DFT results

r²SCAN predicts that RuRh2Pt in I4/mmm has a ΔEf of -0.01 eV/atom.
MACE-MPA-0 (machine-learned potential) gives Cs2Sb2OTe3 in P1 a Voigt–Reuss–Hill shear modulus of 3.87 GPa, a Hill Young's modulus EH of 10.18 GPa, a VRH Poisson's ratio of 0.317, a polycrystalline longitudinal elastic wave velocity vl of 1.828 km s⁻¹, an isotropic aggregate VS of 0.946 km s⁻¹ and a Debye temperature ΘD from the average sound velocity of 89.56 K.